Computed values

CaBr2 (I41/amd) | r2SCAN+rVV10 | crystallographic density D<sub>x</sub> 3.26 g/cm^3 | energy relative to the most stable decomposition products 35 meV per atom | cohesive energy E<sub>c</sub> 3.99 eV/atom [expt.: CaBr2 (Pnnm): cohesive energy 263.8 kcal/mol (298 K); CaBr2 (orthorhombic, Pnnm): density 3.353 g/cm³ (298 K)]
Rb<sub>2</sub>MnSe<sub>2</sub> (Ibam, orthorhombic) | r2SCAN+rVV10 | crystallographic density D<sub>x</sub> 3.96 g/cm^3 | energy relative to the most stable decomposition products -36 meV per atom | cohesive energy E<sub>c</sub> 3.39 eV/atom